PBEsol on r2SCAN geometries run on Ni2Si (space group Pnma, orthorhombic), Sb solute, chemical potentials bounded by the elemental phases or spontaneous vacancy formation, competing compounds not considered (remark: not checked against measurements; this route is in doubt) finished: equilibrium activation energy of diffusion as an interstitial, from its most stable site (Ni-rich) = 7.17 eV, equilibrium activation energy of diffusion as an interstitial, from its most stable site (Si-rich) = 5.29 eV
r2SCAN+rVV10 run on α-cristobalite SiO2(101) surface with 4.9 single silanol groups per nm², gain peak (mostly the antisymmetric C-H stretch of CH2 bonded to C and O) in the infrared difference spectrum (after less before, reacting groups only, field normal to the surface, 20 cm-1 line width) of the step O-H* + Hf(OEt)4 → O-Hf(OEt)3* + EtOH, in-plane cell area of 1.6 nm² (remark: not checked against measurements; the product may have lower forms) finished: infrared intensity gained (per cell, as that of one line of the same height) = 18 km/mol
DD-r2SCAN + one-dimensional multiphonon theory with HSE06 coupling run on A-La2O3, substitutional vanadium impurity at the lanthanum site, net magnetization 1 μB (q = +3), 0 μB (q = +2) (remark: the host also self-traps holes; such values missed their lab check badly, and real capture can be far faster) finished: direct multiphonon capture cross-section at 300 K (hole capture at charge +2) = 2.4e-18 cm²
rev-vdW-DF2//r2SCAN+rVV10 run on Si0.5Ge0.5(100)-(2×1) surface, each dimer atom capped by one Cl, etch step (*GeCl)(*Si)2SiCl + H(g) → (*Si)2SiHCl + *GeCl• (H• breaking the Si-Ge dimer bond, from the Si side), r(Si–Cl) 2.05 Å, r(Si–Si) 2.35 and 2.36 Å, r(Si–Ge) 2.47 Å in the initial state, 1.22 nm² cell (remark: not checked against measurements; one random arrangement of the alloy) finished: reaction energy (from the separated reactants to the product) = -1.63 eV
RPBE//rev-vdW-DF2 run on Ir(100) surface reaction (MeCp)* + O* → cyclo[C(CH2)CHCHCHCH]* + OH* (remark: not checked against measurements) finished: reaction energy (each species adsorbed separately) = -0.37 eV
LDA + Kubo-Greenwood on PBEsol geometries run on Co2Si (space group Pnma), antisite disorder, long-range order parameter 0.74, where 1 is ordered and 0 random, begun with parallel moments, atoms at rest, averaged over directions (remark: not checked against measurements; may be somewhat high, as the method gives the perfect crystal a resistivity too; the host has few or slow carriers, so it may be off severalfold; any ferromagnetism of this host is weak, and may not be real) finished: residual resistivity of one spin channel alone (spin parallel to the starting moments) = 260 μΩ cm, residual resistivity of one spin channel alone (spin antiparallel to the starting moments) = 390 μΩ cm
rev-vdW-DF2 run on Ta-substituted ZrSi2(021) (Si-terminated, one Si → Ta, site depth 0.4 Å), axes c < a < b, Ta relaxes off the site (remark: metastable, as a structure with a displaced host atom lies lower) finished: height of Ta above the clean surface's top atoms = -0.03 Å, displacement of Ta from the lattice site = 0.86 Å, distance from Ta to the nearest Si = 2.47 Å, distance from Ta to the nearest Zr = 2.74 Å, Bader charge of Ta = 0.20 e, largest displacement of a host atom = 0.39 Å
B2GP-PLYP-D3(BJ)//ωB97X-D3(BJ) run on gas-phase dissociative electron attachment e⁻ + Ti(NHMe)(NMe2)3 → Ti(NHMe)(NMe2)2⁻ + NMe2 (remark: not checked against measurements; a ground state's spin is unsure) finished: thermochemical threshold energy at 0 K = 3.69 eV
r2SCAN+rVV10 run on amorphous GeSe, reaction Ge-Ge + H2 → Ge-H + H-Ge of one molecule with one Ge-Ge bond, at one 2.5 Å bond picked for a low product, with the attacked Ge bonded to 3 Se and 1 Ge, and the leaving Ge to 4 Ge at angles of 82°, 107° and 112° to the bond (remark: a learned potential made the glass) finished: calculated gap of the cell at Γ (before the molecule comes) = 0.94 eV, calculated gap of the cell at Γ (with the molecule beside it, before it reacts) = 0.96 eV, calculated gap of the cell at Γ (at the transition state) = 0.98 eV, calculated gap of the cell at Γ (in the product) = 1.03 eV
HSE06 on r2SCAN geometries run on amorphous InGaO_x (In/Ga = 2/1), In atom (bonded to 7 O; to 6 O without the defect; 2.94 Å from the defect) at interstitial H (charge -1; as a hydroxyl; nearest metals In at 2.6 Å, In at 2.6 Å, Ga at 2.8 Å, Ga at 2.9 Å and In at 2.9 Å) (remark: such values missed their lab check, which had only other elements; a learned potential made the glass; it may ionize in a larger cell; metals trap two of the electrons, and in HSE06 such forms are almost never as stable as charge +1; includes a lasting rearrangement of the glass) finished: quadrupole coupling C_Q of ¹¹⁵In = -160 MHz
r2SCAN on HSE06 geometries run on HfO2 (space group Pca21), C on O's site next to Zr on Hf's site, charge -1, spin 1/2, on the O site with 4 Hf at a mean 2.18 Å, about C1 symmetry, nucleus: O with 3 Hf at 2.08 to 2.12 Å, 4.26 Å from the atom with the most spin (remark: this charge is never the stable one; the electron may be partly the host's own; in a test radical the isotropic part was over 25% off the all-electron value) finished: isotropic ¹⁷O hyperfine coupling a = -10.7 MHz, axial ¹⁷O hyperfine coupling b (A∥ = a + 2b) = -3.15 MHz
HSE06 on r2SCAN geometries run on amorphous GaZnO_x (Ga/Zn = 2/1), O atom (bonded to 3 Ga and 1 Zn; 3.59 Å from the defect) at an O vacancy (charge +2; the missing O was bonded to 3 Ga; nearest metals Ga at 2.7 Å, Ga at 2.7 Å, Ga at 3.3 Å, Zn at 3.3 Å and Ga at 3.3 Å) (remark: such values missed their lab check; a learned potential made the glass) finished: quadrupole coupling C_Q of ¹⁷O = 4.79 MHz